* Si₃Ge₂Sn (P3m1): DFT-PBEsol incompressibility 72 GPa
* ordered Cd₀.₅Zn₀.₅Cl₂ (P2/m): SevenNet-0+D3(BJ) (machine-learned potential) incompressibility 21 GPa
* GeS (R3m): MACE-MPA-0 (machine-learned potential) incompressibility 46 GPa; vs expt.: GeS (alpha-SnS type, Pnma): bulk modulus 40.7 GPa
* ordered Sc₀.₅Al₀.₅N (P3m1): DFT-PBEsol incompressibility 166 GPa
* InGa₂P₃ (P6₃mc): SevenNet-l3i5 (machine-learned potential) incompressibility 63 GPa
* ScGa₂Al₃N₆ (C2/m): SevenNet-0 (machine-learned potential) incompressibility 227 GPa
* pyrite-type magnesium ditelluride: DFT-PBE incompressibility 38 GPa
* ordered In₀.₅Ga₀.₅Sb (P3m1): DFT-PBEsol incompressibility 46 GPa
* NiPdSi (F4̄3m), on the lattice of PtPdSi: PET-OMat-S (machine-learned potential) incompressibility 92 GPa
* PdFePtNi9 (P4mm): MACE-MPA-0 (machine-learned potential) incompressibility 205 GPa
* CdSc2S4 (I-4): PET-MAD-S 1.6 (machine-learned potential) incompressibility 27 GPa
* Co2CrGa (Fm-3m): PET-OMat-S (machine-learned potential) incompressibility 201 GPa
* Sb (elemental antimony) (Im3̄m): PBE+D3(BJ) incompressibility 66 GPa; vs expt.: Sb (trigonal, R-3m): bulk modulus 42 GPa
* YIn2N3 (P-3m1): WC incompressibility 173 GPa
* L12 NbZn3 (Pm-3m): DFT-PBEsol incompressibility 139 GPa
* GeSi5 (P3m1): DFT (LDA) incompressibility 93 GPa